Relaxed structures from a DFT study of Si on C's site at the Si core of the Frank partial of vacancy type in SiC (P63mc)

They can include metastable forms and reference structures, such as a clean host or a free molecule. Learned potentials proposed many of the starting structures, and made any amorphous part.

The defect in the dipole's cell (C359Si361, charge +1, net moment 1 μB), relaxed in r2SCAN:
720
Lattice="15.9459 -19.0004 0.0069 16.0182 19.0004 0.1043 0 0 12.3107" pbc="T T T"
C 15.935 -9.07 0.031
Si 19.473 -8.437 0.048
C 21.251 -9 0.051
C 14.197 -6.484 0.05
C 19.481 -6.548 0.07
Si 15.983 -5.929 0.067
Si 21.235 -5.872 0.073
C 16.033 -4.058 0.103
C 21.251 -4.002 0.091
C 10.712 -3.704 0.067
Si 17.795 -3.44 0.107
Si 12.552 -3.335 0.103
C 17.877 -1.565 0.146
Si 21.348 -0.927 0.14
C 8.991 2.86 0.12
C 19.485 3.425 0.15
Si 21.232 4.012 0.127
C 10.689 5.596 0.116
Si 7.117 5.74 0.067
C 16.011 5.925 0.122
C 21.27 5.863 0.104
Si 12.457 6.364 0.118
Si 17.767 6.572 0.113
C 7.125 7.647 0.065
C 12.468 8.241 0.097
C 17.77 8.461 0.09
Si 10.659 8.665 0.087
Si 15.992 9.069 0.09
C 10.661 10.545 0.066
C 12.696 -1.511 0.185
Si 10.984 -0.872 0.234
Si 16.134 -0.937 0.158
C 16.128 0.928 0.189
Si 14.39 1.547 0.205
Si 19.503 1.558 0.205
C 14.295 3.406 0.161
Si 10.735 3.739 0.154
Si 16.029 4.054 0.15
C 11.048 0.916 0.293
C 21.239 0.911 0.277
Si 9.227 1.022 0.398
Si 6.36 0.232 1.224
C 4.498 -0.356 1.347
C 8 -3.313 1.406
C 2.63 -2.902 1.446
Si 4.46 -2.304 1.419
Si 0.821 0.324 1.442
C 25.083 0.527 1.41
C 16.789 -16.748 1.472
C 18.619 -14.197 1.521
C 13.227 -14.025 1.503
Si 15.032 -13.478 1.515
Si 20.408 -13.519 1.549
C 15.039 -11.563 1.544
C 9.724 -11.087 1.519
Si 13.285 -10.814 1.537
C 7.944 -8.377 1.501
Si 11.515 -8.139 1.539
C 6.166 -5.669 1.476
Si 7.971 -5.217 1.462
Si 24.207 -1.121 1.547
C 6.351 2.284 1.48
Si 2.671 2.881 1.471
C 20.4 -11.589 1.575
Si 18.608 -10.994 1.563
C 18.598 -9.095 1.581
C 13.265 -8.924 1.555
C 23.921 -8.761 1.603
Si 16.83 -8.455 1.577
Si 22.117 -8.313 1.596
C 16.845 -6.566 1.603
C 22.116 -6.442 1.61
C 11.521 -6.259 1.556
Si 18.61 -5.939 1.613
Si 13.341 -5.829 1.591
Si 23.863 -5.723 1.6
C 18.648 -4.064 1.641
C 13.401 -3.981 1.637
C 23.839 -3.895 1.597
Si 15.184 -3.418 1.648
Si 20.396 -3.411 1.64
Si 9.819 -3.009 1.609
Si 25.501 -3.001 1.584
C 29.131 -3.02 1.6
C 30.943 -0.307 1.568
C 27.329 2.596 1.602
Si 29.189 3.044 1.585
Si 8.04 3.303 1.632
Si 23.869 3.808 1.573
C 8.028 5.212 1.619
C 23.923 5.651 1.593
Si 25.744 6.022 1.603
Si 9.776 6.087 1.647
Si 20.409 6.519 1.641
C 9.795 7.97 1.629
Si 7.98 8.362 1.607
C 15.126 8.413 1.634
C 20.416 8.397 1.621
Si 23.991 8.738 1.609
Si 13.33 8.925 1.632
Si 18.653 9.079 1.625
C 13.324 10.821 1.611
C 18.643 10.976 1.606
Si 11.513 11.268 1.607
Si 22.202 11.424 1.602
Si 16.859 11.626 1.605
C 11.5 13.175 1.596
C 16.843 13.549 1.585
Si 13.234 14.027 1.603
Si 18.64 14.173 1.577
Si 14.983 16.737 1.559
C 15.282 -1.554 1.695
C 20.493 -1.546 1.679
Si 13.553 -0.917 1.722
Si 18.73 -0.941 1.69
Si 27.048 0.68 1.688
C 18.694 0.927 1.746
Si 16.952 1.562 1.729
C 11.681 3.316 1.705
C 16.895 3.437 1.693
C 22.078 3.372 1.677
Si 13.41 3.984 1.695
Si 18.634 4.062 1.686
C 13.372 5.834 1.662
C 18.639 5.933 1.656
Si 15.124 6.529 1.657
C 9.954 -1.179 1.803
C 13.572 0.924 1.755
Si 11.831 1.503 1.807
Si 22.024 1.559 1.819
C 8.769 -0.069 2.046
C 7.286 -0.558 2.612
Si 7.183 -2.506 2.901
Si 3.578 0.306 2.922
C 14.038 -16.683 3.009
Si 15.878 -16.092 3.016
C 15.911 -14.168 3.048
Si 12.379 -13.284 3.049
Si 8.847 -7.839 3.04
C 8.834 -5.942 3.018
Si 5.314 -4.943 3.008
C 5.348 -3 2.968
C 1.738 -0.325 2.965
Si 24.524 1.302 2.984
C 3.59 2.238 3.001
Si 5.407 2.908 3.028
Si 17.714 -13.553 3.063
C 17.715 -11.635 3.093
C 12.378 -11.375 3.071
Si 15.942 -10.965 3.088
Si 21.263 -10.889 3.122
Si 10.633 -10.556 3.062
C 15.935 -9.071 3.109
C 21.251 -9 3.13
C 10.6 -8.668 3.071
Si 14.179 -8.361 3.101
Si 19.473 -8.436 3.127
Si 24.797 -8.054 3.141
C 14.197 -6.485 3.128
C 19.481 -6.547 3.149
C 24.798 -6.18 3.137
Si 15.983 -5.929 3.145
Si 10.663 -5.566 3.095
Si 26.523 -5.293 3.133
C 10.712 -3.704 3.144
C 26.491 -3.355 3.125
Si 22.991 -3.33 3.14
Si 28.156 -2.363 3.105
C 23.16 -1.428 3.118
C 28.053 -0.247 3.102
Si 29.97 0.366 3.082
C 24.668 3.112 3.12
Si 26.537 3.377 3.146
C 5.383 4.869 3.08
Si 7.117 5.74 3.145
Si 23.069 6.345 3.142
C 7.124 7.647 3.143
C 23.074 8.215 3.147
C 10.661 10.546 3.147
C 21.304 10.853 3.143
C 15.979 10.97 3.148
Si 14.18 11.528 3.15
Si 19.538 11.59 3.141
C 14.159 13.46 3.139
C 19.53 13.508 3.12
Si 15.934 14.176 3.123
C 15.908 16.11 3.102
Si 17.735 16.749 3.089
Si 21.235 -5.872 3.152
C 16.033 -4.058 3.181
C 21.253 -4.002 3.171
Si 17.795 -3.44 3.186
Si 12.552 -3.335 3.18
C 17.877 -1.565 3.225
Si 16.134 -0.937 3.236
Si 21.365 -0.93 3.221
C 8.991 2.86 3.198
C 14.295 3.406 3.239
C 19.491 3.425 3.229
Si 10.735 3.739 3.232
Si 21.238 4.008 3.23
Si 16.03 4.055 3.229
C 26.584 5.275 3.151
C 10.689 5.597 3.194
C 16.01 5.926 3.2
C 21.273 5.86 3.181
Si 12.457 6.365 3.197
Si 17.767 6.572 3.192
C 12.467 8.242 3.175
C 17.769 8.461 3.168
Si 10.658 8.666 3.166
Si 21.318 8.966 3.156
Si 15.992 9.07 3.168
C 12.696 -1.511 3.263
Si 10.984 -0.872 3.312
C 16.128 0.928 3.269
Si 14.39 1.547 3.284
Si 19.529 1.56 3.29
C 11.048 0.916 3.371
C 21.298 0.913 3.363
Si 9.227 1.022 3.476
Si 6.361 0.232 4.303
C 4.5 -0.356 4.426
C 16.782 -16.752 4.549
Si 7.972 -5.217 4.539
C 8.001 -3.313 4.484
C 2.631 -2.902 4.524
Si 4.461 -2.304 4.497
Si 0.796 0.324 4.506
C 25.294 0.449 4.476
Si 2.666 2.879 4.548
C 18.616 -14.2 4.598
C 13.228 -14.029 4.581
Si 15.031 -13.482 4.592
Si 20.406 -13.52 4.626
C 15.039 -11.565 4.621
C 9.725 -11.08 4.599
Si 18.607 -10.996 4.64
Si 13.285 -10.814 4.615
C 13.265 -8.925 4.632
C 7.944 -8.375 4.579
Si 11.515 -8.138 4.616
C 11.521 -6.259 4.634
C 6.166 -5.668 4.554
C 29.112 -2.942 4.648
Si 24.238 -1.119 4.628
C 30.895 -0.307 4.621
Si 27.221 0.532 4.611
C 6.351 2.284 4.558
Si 14.975 16.751 4.635
C 20.399 -11.59 4.652
C 18.597 -9.096 4.659
C 23.923 -8.755 4.679
Si 16.83 -8.455 4.655
Si 22.118 -8.312 4.674
C 16.845 -6.566 4.681
C 22.118 -6.441 4.687
Si 18.611 -5.938 4.691
Si 13.341 -5.828 4.669
Si 23.867 -5.722 4.679
C 18.649 -4.063 4.718
C 13.401 -3.981 4.715
C 23.847 -3.898 4.676
Si 15.184 -3.418 4.726
Si 20.398 -3.408 4.718
Si 9.82 -3.009 4.687
Si 25.503 -2.993 4.67
C 27.36 2.536 4.654
Si 29.189 3.037 4.661
Si 8.04 3.303 4.71
Si 23.86 3.832 4.679
C 8.028 5.212 4.696
C 23.924 5.668 4.674
C 13.372 5.834 4.74
C 18.639 5.933 4.733
Si 25.745 6.031 4.69
Si 9.776 6.088 4.725
Si 15.124 6.531 4.735
Si 20.408 6.519 4.72
C 9.794 7.971 4.707
Si 7.98 8.365 4.684
C 15.123 8.415 4.712
C 20.416 8.398 4.698
Si 23.99 8.74 4.687
Si 13.327 8.928 4.71
Si 18.653 9.08 4.702
C 13.319 10.826 4.689
C 18.643 10.977 4.684
Si 11.511 11.283 4.681
Si 22.202 11.425 4.68
Si 16.859 11.628 4.683
C 11.497 13.201 4.668
C 16.845 13.551 4.664
Si 13.221 14.07 4.662
Si 18.642 14.173 4.656
C 15.282 -1.554 4.773
C 20.497 -1.542 4.755
Si 13.553 -0.917 4.8
Si 18.735 -0.941 4.766
C 13.573 0.924 4.833
C 18.708 0.926 4.82
Si 16.961 1.562 4.803
C 11.682 3.316 4.782
C 16.896 3.436 4.77
C 22.084 3.371 4.766
Si 13.41 3.984 4.773
Si 18.635 4.06 4.767
C 9.954 -1.179 4.88
Si 11.832 1.503 4.885
Si 22.178 1.529 4.945
C 8.77 -0.07 5.123
C 7.287 -0.558 5.689
Si 24.489 1.283 5.937
C 5.349 -3.001 6.046
Si 7.184 -2.507 5.978
C 1.721 -0.325 6.034
Si 3.571 0.306 5.996
C 14.039 -16.688 6.087
Si 15.875 -16.095 6.094
C 15.91 -14.17 6.126
Si 17.712 -13.555 6.141
Si 12.378 -13.285 6.125
C 12.379 -11.374 6.149
Si 10.636 -10.551 6.139
C 10.601 -8.665 6.149
Si 8.847 -7.837 6.118
C 8.834 -5.941 6.096
Si 5.315 -4.943 6.085
C 28.072 -0.269 6.131
C 3.586 2.237 6.078
Si 5.406 2.907 6.105
C 17.715 -11.636 6.171
Si 15.942 -10.966 6.165
Si 21.263 -10.889 6.199
C 15.935 -9.071 6.186
C 21.251 -9 6.207
Si 14.179 -8.361 6.178
Si 19.473 -8.437 6.204
Si 24.798 -8.052 6.218
C 14.197 -6.485 6.205
C 19.482 -6.547 6.226
C 24.801 -6.179 6.216
Si 15.983 -5.929 6.223
Si 21.236 -5.87 6.229
Si 10.663 -5.566 6.172
Si 26.524 -5.283 6.214
C 21.255 -4.001 6.248
C 10.712 -3.704 6.222
Si 22.994 -3.325 6.214
C 26.496 -3.347 6.208
Si 28.163 -2.345 6.184
C 23.162 -1.422 6.19
Si 29.97 0.356 6.16
C 24.688 3.105 6.179
Si 26.539 3.345 6.198
C 5.382 4.869 6.158
C 26.593 5.264 6.217
Si 7.116 5.741 6.222
Si 23.063 6.353 6.22
C 7.124 7.648 6.22
C 23.071 8.221 6.224
C 17.768 8.463 6.245
Si 10.658 8.669 6.242
Si 21.317 8.968 6.233
Si 15.99 9.073 6.246
C 10.662 10.552 6.221
C 21.304 10.855 6.221
C 15.975 10.975 6.225
Si 14.175 11.54 6.221
Si 19.538 11.59 6.219
C 14.149 13.484 6.202
C 19.531 13.508 6.198
Si 15.931 14.183 6.197
C 15.904 16.114 6.177
Si 17.73 16.749 6.164
C 16.034 -4.058 6.258
Si 17.796 -3.439 6.263
Si 12.552 -3.335 6.258
C 17.879 -1.564 6.3
C 12.696 -1.511 6.34
Si 16.136 -0.937 6.313
Si 21.365 -0.915 6.301
C 16.134 0.928 6.343
C 8.991 2.86 6.275
C 14.296 3.405 6.316
C 19.488 3.425 6.306
Si 10.735 3.739 6.309
Si 21.235 4.006 6.3
Si 16.031 4.054 6.306
C 10.689 5.596 6.271
C 16.01 5.926 6.277
C 21.269 5.863 6.259
Si 12.456 6.365 6.274
Si 17.767 6.573 6.269
C 12.466 8.242 6.252
Si 10.984 -0.872 6.39
C 11.047 0.916 6.449
C 21.285 0.92 6.441
Si 14.393 1.547 6.36
Si 19.544 1.556 6.37
Si 9.227 1.021 6.554
Si 6.361 0.232 7.378
C 4.499 -0.356 7.499
C 25.257 0.466 7.506
C 16.782 -16.752 7.627
C 6.166 -5.668 7.632
Si 7.972 -5.217 7.617
C 8.001 -3.313 7.562
C 2.631 -2.903 7.599
Si 4.461 -2.304 7.573
Si 0.795 0.324 7.583
Si 27.195 0.538 7.616
C 6.351 2.284 7.634
Si 2.666 2.878 7.626
C 18.616 -14.2 7.676
C 13.228 -14.029 7.658
Si 15.03 -13.482 7.67
Si 20.405 -13.52 7.703
C 15.039 -11.565 7.698
C 20.399 -11.59 7.729
C 9.725 -11.078 7.672
Si 18.607 -10.997 7.717
Si 13.286 -10.813 7.692
C 18.597 -9.096 7.736
C 13.266 -8.923 7.71
Si 16.83 -8.455 7.732
C 7.944 -8.374 7.657
Si 11.515 -8.137 7.694
C 11.521 -6.258 7.712
Si 13.341 -5.828 7.746
C 29.112 -2.943 7.726
Si 24.234 -1.11 7.699
C 30.896 -0.307 7.699
C 27.358 2.538 7.718
Si 29.185 3.036 7.733
Si 23.862 3.829 7.731
C 23.924 5.67 7.742
C 11.498 13.201 7.745
C 16.845 13.551 7.737
Si 13.221 14.071 7.737
Si 18.642 14.173 7.731
Si 14.975 16.751 7.714
C 23.923 -8.755 7.756
Si 22.118 -8.312 7.75
C 16.845 -6.566 7.758
C 22.118 -6.442 7.764
Si 18.61 -5.938 7.768
Si 23.867 -5.721 7.755
C 18.649 -4.063 7.795
C 13.401 -3.98 7.792
C 23.847 -3.898 7.752
Si 15.184 -3.418 7.803
Si 20.397 -3.407 7.794
Si 9.82 -3.009 7.764
Si 25.5 -2.988 7.75
C 15.282 -1.554 7.849
C 20.496 -1.542 7.832
Si 18.735 -0.938 7.843
Si 8.04 3.303 7.787
C 16.895 3.437 7.848
C 22.08 3.377 7.837
Si 13.41 3.984 7.85
Si 18.635 4.059 7.842
C 8.028 5.212 7.773
C 13.372 5.834 7.817
C 18.638 5.933 7.811
Si 25.745 6.032 7.755
Si 9.776 6.088 7.801
Si 15.124 6.531 7.812
Si 20.408 6.52 7.796
C 9.794 7.971 7.783
Si 7.98 8.365 7.761
C 15.123 8.415 7.789
C 20.415 8.399 7.776
Si 23.99 8.741 7.764
Si 13.327 8.928 7.785
Si 18.653 9.08 7.78
C 13.319 10.826 7.761
C 18.642 10.977 7.761
Si 11.511 11.283 7.757
Si 22.202 11.425 7.757
Si 16.859 11.628 7.759
Si 13.553 -0.917 7.877
C 13.573 0.924 7.908
C 18.704 0.928 7.898
Si 16.962 1.561 7.882
C 11.682 3.316 7.86
C 9.953 -1.179 7.958
Si 11.832 1.503 7.962
Si 22.157 1.532 8.018
C 8.769 -0.07 8.201
C 7.286 -0.558 8.767
Si 24.428 1.311 8.942
C 5.348 -3 9.123
Si 7.183 -2.506 9.056
C 1.737 -0.325 9.103
C 28.05 -0.248 9.146
Si 3.577 0.306 9.069
C 14.037 -16.685 9.163
Si 15.876 -16.093 9.172
C 15.911 -14.168 9.204
Si 17.713 -13.553 9.219
Si 12.379 -13.28 9.199
C 17.715 -11.635 9.249
C 12.381 -11.371 9.227
Si 15.942 -10.965 9.242
Si 10.635 -10.554 9.215
C 10.6 -8.667 9.227
Si 8.847 -7.838 9.196
C 8.834 -5.942 9.174
Si 5.314 -4.943 9.163
Si 29.962 0.365 9.23
C 3.589 2.238 9.155
Si 5.407 2.907 9.182
C 24.683 3.121 9.238
Si 26.527 3.38 9.247
C 5.382 4.869 9.235
Si 17.734 16.748 9.239
Si 21.263 -10.889 9.276
C 15.935 -9.071 9.264
C 21.251 -9 9.284
Si 14.179 -8.361 9.256
Si 19.473 -8.437 9.28
Si 24.797 -8.055 9.296
C 14.197 -6.484 9.283
C 19.481 -6.548 9.303
C 24.799 -6.181 9.294
Si 15.983 -5.929 9.3
Si 21.234 -5.872 9.305
Si 10.663 -5.566 9.251
Si 26.523 -5.292 9.293
C 16.033 -4.058 9.336
C 21.252 -4.004 9.324
C 10.712 -3.704 9.3
Si 17.795 -3.439 9.339
C 26.491 -3.355 9.289
Si 12.552 -3.335 9.335
Si 22.989 -3.328 9.287
Si 28.155 -2.359 9.26
C 23.155 -1.435 9.263
C 26.591 5.283 9.283
C 10.689 5.597 9.348
Si 7.117 5.74 9.299
C 21.27 5.863 9.337
Si 23.067 6.349 9.293
Si 17.767 6.572 9.346
C 7.124 7.647 9.296
C 12.467 8.242 9.329
C 23.073 8.219 9.301
C 17.769 8.462 9.323
Si 10.658 8.666 9.318
Si 21.318 8.967 9.31
Si 15.992 9.07 9.323
C 10.661 10.546 9.296
C 21.304 10.854 9.299
C 15.979 10.97 9.301
Si 14.18 11.528 9.292
Si 19.538 11.59 9.296
C 14.159 13.46 9.266
C 19.53 13.509 9.275
Si 15.933 14.177 9.271
C 15.907 16.109 9.252
C 17.876 -1.565 9.376
C 12.696 -1.511 9.418
Si 16.134 -0.937 9.389
Si 21.363 -0.917 9.377
C 16.128 0.928 9.419
Si 14.39 1.547 9.437
Si 19.539 1.555 9.447
C 8.991 2.86 9.352
C 14.295 3.406 9.394
C 19.488 3.425 9.384
Si 10.735 3.739 9.386
Si 21.237 4.007 9.37
Si 16.029 4.054 9.382
C 16.01 5.926 9.354
Si 12.457 6.365 9.351
Si 10.984 -0.872 9.467
C 11.048 0.916 9.526
C 21.283 0.919 9.527
Si 9.227 1.022 9.631
Si 6.36 0.232 10.456
C 25.139 0.511 10.527
Si 27.034 0.662 10.523
C 8.001 -3.313 10.639
C 4.498 -0.356 10.578
Si 0.819 0.323 10.647
C 16.788 -16.748 10.703
C 13.228 -14.025 10.735
Si 15.032 -13.478 10.747
C 7.944 -8.377 10.735
C 6.166 -5.668 10.709
Si 7.971 -5.217 10.695
C 2.63 -2.902 10.678
Si 4.46 -2.304 10.651
C 6.351 2.284 10.712
Si 2.671 2.881 10.702
C 18.618 -14.197 10.753
Si 20.407 -13.519 10.78
C 15.04 -11.563 10.776
C 20.4 -11.589 10.807
C 9.726 -11.082 10.751
Si 18.608 -10.994 10.794
Si 13.286 -10.812 10.77
C 18.598 -9.095 10.813
C 13.266 -8.923 10.788
C 23.921 -8.761 10.831
Si 16.83 -8.455 10.809
Si 22.117 -8.313 10.828
Si 11.515 -8.138 10.772
C 16.845 -6.566 10.836
C 22.116 -6.442 10.841
C 11.521 -6.259 10.79
Si 18.61 -5.939 10.845
Si 13.341 -5.828 10.824
Si 23.863 -5.723 10.833
C 23.841 -3.897 10.829
Si 9.819 -3.009 10.842
Si 25.501 -2.999 10.834
C 29.13 -3.017 10.779
Si 24.222 -1.111 10.766
C 30.939 -0.307 10.752
C 27.337 2.59 10.766
Si 29.184 3.042 10.804
Si 23.867 3.825 10.801
C 23.925 5.665 10.82
Si 25.747 6.027 10.832
Si 7.98 8.362 10.837
Si 23.991 8.738 10.842
C 13.323 10.821 10.839
C 18.643 10.976 10.839
Si 11.513 11.268 10.83
Si 22.202 11.424 10.835
Si 16.859 11.626 10.837
C 11.5 13.176 10.818
C 16.843 13.549 10.816
Si 13.234 14.028 10.796
Si 18.64 14.173 10.809
Si 14.981 16.737 10.791
C 18.647 -4.064 10.872
C 13.401 -3.981 10.87
Si 15.185 -3.418 10.88
Si 20.395 -3.41 10.87
C 15.282 -1.554 10.927
C 20.489 -1.546 10.907
Si 18.729 -0.941 10.919
Si 8.04 3.303 10.865
C 11.681 3.316 10.938
C 16.893 3.437 10.925
C 22.081 3.375 10.914
Si 13.41 3.984 10.928
Si 18.633 4.061 10.916
C 8.028 5.212 10.851
C 13.372 5.834 10.895
C 18.639 5.934 10.888
Si 9.776 6.087 10.879
Si 15.125 6.529 10.89
Si 20.408 6.52 10.872
C 9.795 7.97 10.861
C 15.126 8.413 10.867
C 20.416 8.398 10.854
Si 13.33 8.925 10.863
Si 18.653 9.08 10.857
C 9.954 -1.179 11.036
Si 13.553 -0.917 10.955
C 13.573 0.924 10.987
C 18.69 0.926 10.969
Si 11.831 1.503 11.04
Si 16.951 1.562 10.956
Si 22.143 1.535 11.108
C 8.769 -0.069 11.279
C 7.286 -0.558 11.845
Si 7.183 -2.506 12.133
Si 24.412 1.311 12.055
C 14.067 -16.645 12.242
Si 15.894 -16.068 12.249
Si 5.314 -4.943 12.241
C 5.348 -3 12.201
C 1.729 -0.324 12.189
Si 3.575 0.306 12.151
C 3.59 2.239 12.233
C 15.921 -14.153 12.282
Si 17.719 -13.546 12.296
Si 12.379 -13.283 12.278
C 17.719 -11.63 12.327
C 12.38 -11.373 12.304
Si 15.943 -10.964 12.32
Si 10.635 -10.556 12.294
C 10.6 -8.668 12.305
Si 14.179 -8.361 12.334
Si 8.847 -7.839 12.273
C 8.834 -5.942 12.252
Si 10.663 -5.566 12.328
Si 28.153 -2.628 12.347
C 23.147 -1.42 12.34
Si 27.954 -0.358 12.27
Si 30.13 0.418 12.318
Si 5.407 2.908 12.26
C 24.684 3.115 12.323
Si 26.523 3.359 12.34
C 5.383 4.87 12.313
C 15.908 16.108 12.332
Si 17.734 16.749 12.319
Si 21.264 -10.889 12.355
Si 24.791 -8.068 12.374
C 24.786 -6.203 12.372
Si 26.505 -5.353 12.369
C 26.459 -3.47 12.363
Si 22.986 -3.325 12.365
C 26.593 5.269 12.37
Si 23.069 6.343 12.372
C 23.074 8.214 12.38
Si 21.319 8.966 12.389
C 21.304 10.853 12.376
C 15.978 10.97 12.38
Si 14.178 11.527 12.376
Si 19.538 11.589 12.374
C 14.153 13.465 12.358
C 19.529 13.508 12.353
Si 15.931 14.174 12.353
